{"formula": "Ti occupying an interfacial Si site in the coherent C54 TiSi2(001)/O-terminated α-quartz SiO2(0001) heterostructure", "case": "substituting on the most open Si site, one antisite atom per 0.59 nm², matched at 1:1 surface cells, rotated by 0.1°, SiO2 strained by -2.9% and -3.4%, with a the shortest axis and c the longest", "xc": "r2SCAN", "remark": "not checked against measurements; an idealized interface, with no sites tried inside the SiO2; the antisite atom relaxes over 1 Å off that site", "solute binding energy relative to a substitutional site in bulk TiSi2, negative if bound [eV]": -1.05}
{"formula": "interstitial H at the coincidence interface of NiAl(110) with bcc Ta(110)", "case": "one solute atom per 0.70 nm², matched at 2:3 surface cells, rotated by 0°, Ta strained by 0.1% and 0.1%", "xc": "RPBE", "remark": "the same calculation in r2SCAN missed its lab check; an idealized interface, with no sites tried inside the Ta; the conductor would break within itself first", "change in Griffith work of interfacial separation per solute atom (Rice-Wang, negative if embrittling), solute on the NiAl fracture surface [eV]": -0.07}
{"formula": "NiSi2", "sg": "#225", "case": "substitutional germanium on the nickel site (GeNi)", "xc": "RPBE", "remark": "not checked against measurements", "principal value of the isotropic elastic dipole tensor, P (positive = expansive) [eV]": 13.7}
{"formula": "an isolated pair of neutral Be and Sc atoms", "case": "lowest electronic state found, relative to the separate atoms", "xc": "scalar-relativistic PBE0", "remark": "not checked against measurements", "potential energy of interaction with the atoms 0.7 Å apart [eV]": 95.52, "potential energy of interaction with the atoms 0.8 Å apart [eV]": 59.72, "potential energy of interaction with the atoms 0.9 Å apart [eV]": 37.08, "potential energy of interaction with the atoms 1 Å apart [eV]": 23.28, "potential energy of interaction with the atoms 1.1 Å apart [eV]": 15.04, "potential energy of interaction with the atoms 1.2 Å apart [eV]": 10.14}
{"formula": "fluorinated (-111) surface of monoclinic HfO2 with 18.3 F atoms per nm²", "case": "reaction Hf* + 4 F* + 2 pyridine(g) → Hf vacancy + HfF4(py)2(g) (py = pyridine) at a top Hf atom (originally bonded to already come out onto the surface, 6.3 Å from its site, and has 6 F), in a rebuilt form of the surface, 1.31 nm² cell", "xc": "HSE06-D3(BJ)//r2SCAN+rVV10", "remark": "not checked against measurements; the surface has many rebuilt forms, and lower ones may exist; the surface is metastable, as it has a lower form", "overall reaction energy per removed atom [eV]": 0.52}
{"formula": "O at the Σ7 (321) symmetric tilt boundary with a [-111] tilt axis in bcc molybdenum", "case": "interstitial, 2.69 solute atoms per nm²", "xc": "r2SCAN + Landauer transport", "remark": "this method missed its lab check on pure metals' clean boundaries; may not be converged", "solute-induced increase in specific grain boundary resistance [fΩ m²]": 0.15, "resistance-area product [fΩ m²]": 0.916, "⟨R⟩, average electron reflection probability [%]": 52.2, "Landauer–Büttiker conductance per unit area [×10¹⁵ S/m²]": 0.5694}
{"formula": "vapor-phase conversion of NbF5 and SiH2I2 into NbF4I and SiH2FI by exchange of ligands", "xc": "transition-state theory with Eckart tunneling on ωB97M-V//ωB97X-D3(BJ)", "remark": "not checked against measurements", "log10(k∞/cm³ molecule⁻¹ s⁻¹) at 100 °C": -21.8, "log10(k∞/cm³ molecule⁻¹ s⁻¹) at 200 °C": -20.3, "log10(k∞/cm³ molecule⁻¹ s⁻¹) at 300 °C": -19.3, "log10(k∞/cm³ molecule⁻¹ s⁻¹) at 400 °C": -18.6}
{"formula": "amorphous HfO2 surface bearing 6.7 OH groups per nm²", "case": "reaction [C4H9O3P]H* + Hf(NMe2)4 → [C4H9O3P]Hf(NMe2)3* + HNMe2 (Hf(NMe2)4 = tetrakis(dimethylamido)hafnium) at a full inhibitor layer of butylphosphonic acid (bound by BuPO3H2 + OH* → PC4H10O3* + H2O; 3.3 per nm²), less one molecule per cell,, 1.19 nm² cell, gas at 10 Pa", "xc": "transition-state theory on r2SCAN+rVV10", "remark": "not checked against measurements; from a constrained structure, not a true saddle; one patch of a glass that a learned potential made; the top may be a constrained point on the way into the layer; the true top may be higher; with estimated vibrations", "log10(r_net / s⁻¹) per site at 150 °C, competing reactions neglected": -0.3, "log10(r_net / s⁻¹) per site at 250 °C, competing reactions neglected": -1.5, "log10(r_net / s⁻¹) per site at 350 °C, competing reactions neglected": -2.3}
{"formula": "a shorted capacitor of tetragonal (P4mm) PbTiO3 (001) between Cr(001) electrodes", "case": "17 cation planes thick, ending in TiO2, bcc Cr strained to fit the film, abrupt single-domain model", "xc": "r2SCAN+rVV10", "remark": "not checked against measurements; carriers spilled into the film in r2SCAN+rVV10, so barriers and fields reflect a pinned band edge, not the interface", "Pz(E = 0) of the mid-film structure [μC cm⁻²]": 81.2, "electric flux density D at mid-thickness of the film [μC cm⁻²]": 80.2}
{"formula": "bare Ru(0001)", "case": "tetrakis(dimethylamido)hafnium adsorbed on a full inhibitor layer of bis(dimethylamino)dimethylsilane (bound by SiMe2(NMe2)2 → SiC6H17N2* + ½ H2; 1.9 per nm²), less one molecule per cell,, 1.57 nm² cell", "xc": "transition-state theory on rev-vdW-DF2//r2SCAN+rVV10", "remark": "not checked against measurements; with estimated vibrations", "Arrhenius desorption activation energy of the intact molecule at 250 °C [eV]": 0.90, "lg(k_des/s⁻¹), molecular desorption, T = 150 °C": 8.4, "lg(k_des/s⁻¹), molecular desorption, T = 250 °C": 10.5, "lg(k_des/s⁻¹), molecular desorption, T = 350 °C": 11.8}
{"formula": "the reaction CH2N* → HCN* + H* on Hf/N-terminated HfN(100)", "xc": "rev-vdW-DF2", "breaking C-H bond distance at the TS [angstrom]": 1.61, "TS imaginary mode frequency with a frozen slab (absolute value) [cm^-1]": 817, "total net Bader charge of the adsorbed species in the TS geometry [e]": -1.42, "zero-point energy contribution to the forward activation barrier [eV]": -0.13}
{"formula": "reaction Rh(CH2CHCH2)3* + O* → Rh(CH2CHCH2)2(CH2CHCH)* + OH* on Rh(111) precovered with 10.2 O per nm²", "case": "1.57 nm² cell", "xc": "RPBE//rev-vdW-DF2", "remark": "the clean surface's cell may differ in width; it binds differently on the clean surface", "ΔΔE_TS (covered − clean, each vs. gas phase) [eV]": 2.15}
{"formula": "amorphous phase of In-Ga-Zn-O with 2:1:1 cation stoichiometry", "case": "In atom (neighbours O at 2.19, 2.20, 2.21, 2.21, 2.23 and 2.29 Å; nearest metal Zn at 3.25 Å; 3.28 Å from the defect) at interstitial H (charge 0; as H on metal; nearest metals Zn at 1.8 Å, Zn at 1.9 Å, In at 2.0 Å, Zn at 2.4 Å and Ga at 3.2 Å)", "xc": "HSE06 on r2SCAN geometries", "remark": "a learned potential made the glass; this method's Ga and In couplings were 30 to 70% too small in two measured radicals; the isotropic part lacks core polarization; this form is never the stable one in HSE06", "¹¹⁵In isotropic hyperfine coupling constant [MHz]": -35.6, "A_min(¹¹⁵In) (hyperfine principal value of smallest magnitude) [MHz]": -34.9, "principal ¹¹⁵In hyperfine coupling constant of intermediate magnitude [MHz]": -35.6, "largest-magnitude principal value of the ¹¹⁵In hyperfine tensor [MHz]": -36.2}
{"formula": "amorphous SiO2 surface bearing 4.1 OH groups per nm²", "case": "pentakis(dimethylamido)tantalum adsorbed, 1.45 nm² cell", "xc": "optB88-vdW//r2SCAN+rVV10", "remark": "not checked against measurements; one patch of a glass that a learned potential made; the slab has a lower form", "ΔE_ads for the molecularly adsorbed state (negative = stable) [eV]": -1.49}
{"formula": "polar Pca2₁ phase of HfO2 with 3.12 cat.% C", "case": "stress-free, one quasi-random Hf31CO64 cell, single domain, axis 1 the long one and 3 along the polarization as counted from fluorite", "xc": "HSE06", "remark": "not checked against measurements", "piezo coefficient d33 [pm/V]": -0.9, "piezo coefficient d31 [pm/V]": -4.0, "piezo coefficient d32 [pm/V]": -1.6, "piezo coefficient d15 [pm/V]": -3.7, "piezo coefficient d24 [pm/V]": 4.8, "effective d33,f of a film clamped by its substrate, along c [pm/V]": -2.47}
{"formula": "Ti(N(CH3)2)3Cp adsorbed on Al-terminated γ-TiAl(110)", "xc": "rev-vdW-DF2", "remark": "this method missed its lab check", "E_form vs. Ti(N(CH3)2)3Cp(g) [eV]": -1.05, "E_form using solid Ti and CH4, NH3 and H2 gases as references [eV]": 8.31}